w-AlN, Ir_Al defect, q = +1, S = 1/2, approximately C1 symmetry by r2SCAN on HSE06 geometries -> spin population summed over all Al atoms 0.07 electrons, spin population summed over all Ir atoms 0.55 electrons, spin population summed over all N atoms 0.38 electrons